When a Si dangling bond (backed by three Si) with B in place of the Si near the interface of nitrided SiO2 on Si(001) (1.4 Å into the Si from interface 1) is calculated with TASK (remark: one site in one model; the same calculation in HSE06 missed its lab check), the 0/-1 CTL with respect to the VBM of Si is 0.74 eV.
When the hydrogen–nitrogen-vacancy complex in the vicinity of the Si(001)–Si2N2O interface (0.2 Å into the Si from interface 1) is calculated with HISS (remark: one site in one model; one charge is only metastable; the defect moves or rebonds away from this site; includes a wider rearrangement of the stack; the same calculation in HSE06 missed its lab check), the +1/0 CTL with respect to the VBM of Si is -0.29 eV.
When Cu on Si's site near the interface of pseudomorphic Si0.75Ge0.25 on Si(001) (2.0 Å into the Si from interface 1, at a site bonded to 4 Si) is calculated with HSE06 hybrid DFT (remark: one site in one model; one charge is only metastable), the -2/-3 CTL with respect to the VBM of Si is 1.34 eV and the CTL (-2/-3) depth below the Si CBM is -0.21 eV.
When nitrogen vacancy near the interface of silicon (111) with Si3N4 (5.4 Å into the amorphous Si3N4 from interface 1, at a site bonded to 3 Si) is calculated with r2SCAN meta-GGA (remark: one site in one model; one charge is only metastable; the defect moves or rebonds away from this site; the same calculation in HSE06 missed its lab check), the 0/-1 CTL with respect to the VBM of Si is -0.41 eV.
We ran HSE06 hybrid DFT on P substituting for Si near the interface between Si4O5N2 and Si(001) (1.0 Å into the Si from interface 1) (remark: one site in one model; one charge is only metastable; this method missed its lab check) and found that its +1/0 CTL with respect to the VBM of Si is 1.18 eV and its +1/-1 CTL with respect to the VBM of Si is 1.14 eV.
When a Si vacancy near the interface of Al2O3 on Si(001) (0.2 Å into the Si from interface 1, the upper (001) face of Si against Al2O3, at a site bonded to 2 O + 2 Si) is calculated with r2SCAN meta-GGA (remark: one site in one model; one charge is only metastable; includes a wider rearrangement of the stack; its rebonding leaves an atom further out short of a bond; not converged with the cell's size; the same calculation in HSE06 missed its lab check), the 0/-1 CTL with respect to the VBM of Si is 1.45 eV.
We ran HSE06 hybrid DFT on interstitial H near the HfSiO4/Si(001) interface (7.9 Å into the Si from interface 2, the lower (001) face of Si against HfSiO4, bonded to 2 Si at charge +1, bonded to 1 Si at charge -1) (remark: one site in one model; this method missed its lab check) and found that its +1/-1 CTL with respect to the VBM of Si is 0.78 eV, its CTL (+1/-1) depth below the Si CBM is 0.35 eV, its ε(+1/-1) − E_VBM, a-HfSiO4 is 4.03 eV and its conduction band minimum of amorphous HfSiO4 minus the (+1/-1) charge transition level is 1.87 eV.
We ran r2SCAN meta-GGA on O interstitial near the interfaces of Hf0.5Zr0.5O2 on SiO2 on Si(001) (0.6 Å into the Si from interface 1, the upper (001) face of Si against SiO2, bonded to 2 Si at charge 0, bonded to 2 Si at charge -2) (remark: one site in one model; one charge is only metastable; its rebonding leaves an atom further out short of a bond; the defect moves or rebonds away from this site; not converged with the cell's size; its depth differs with its charge; the same calculation in HSE06 missed its lab check) and found that its 0/-1 CTL with respect to the VBM of Si is 1.28 eV and its 0/-2 CTL with respect to the VBM of Si is 0.98 eV.